Calculated properties

Crystal, Symmetry, Case, Method, Result
monoclinic ScNiGa, No. 12, -, r²SCAN, quadrupole coupling size (Ni) 16.8 MHz; highest NQR line (Ni) 8.41 MHz; field gradient Vzz (Ga) 6.57 ×10²¹ V/m²; field gradient's asymmetry (Ga) 0.70; quadrupole coupling size (Ga) 27.2 MHz; highest NQR line (Ga) 14.7 MHz
monoclinic LaNiScS₃, No. 11, -, r²SCAN, mean Bader charge (La) 1.79 e; mean Bader charge (Ni) 0.22 e; mean Bader charge (Sc) 1.78 e; mean Bader charge (S) -1.27 e
tetragonal KBaUS₄, No. 107, -, r2SCAN+rVV10, quadrupole coupling size (Ba) 34.9 MHz; highest NQR line (Ba) 17.4 MHz
hexagonal Mo₄GaSiC₂, No. 187, -, r²SCAN, reflectance (450 nm) 45 %; reflectance (550 nm) 56 %; reflectance (633 nm) 61 %; reflectance (650 nm) 61 %
orthorhombic SrCa₃Ag₄, No. 25, -, r²SCAN, states at the Fermi level 0.61 per eV per atom
hexagonal CsAlF₄, No. 189, -, r2SCAN shifted to the HSE06 gap, refractive index at 589 nm (across c) 1.45; refractive index at 589 nm (along c) 1.46
triclinic C₁₂H₂₃Al₂NO, No. 2, -, r2SCAN+rVV10, mean Bader basin volume (N) 14.9 Å³; mean Bader basin volume (H) 6.9 Å³; mean Bader basin volume (Al) 4.8 Å³; mean Bader basin volume (C) 12.6 Å³; mean Bader basin volume (O) 11.7 Å³
monoclinic Ba₂Pt₂In₃, No. 12, -, r²SCAN, width of hyperbolic range 0.00 eV; mean interband ε2 from 800 to 2500 nm 28
orthorhombic C₁₀H₁₀AgClN₄O₄S, No. 18, -, r2SCAN+rVV10, mean Bader charge (Ag) 0.63 e; mean Bader charge (C) 0.44 e; mean Bader charge (O) -1.06 e; mean Bader charge (N) -1.31 e; mean Bader charge (H) 0.11 e; mean Bader charge (S) 0.06 e
ZrBe, Cmcm, -, r²SCAN, absorption of a small sphere in water (400 to 700 nm) 20 μm²/μm³; absorption of a small sphere in water (700 to 1350 nm) 6.5 μm²/μm³
Y3RhB7, Cmcm, -, r²SCAN, states at the Fermi level 0.22 per eV per atom
monoclinic Ba₆IrAg₂, No. 14, 193Ir Mössbauer spectrum, r²SCAN, isomer shift against Ir metal (Ir) 3.36 mm/s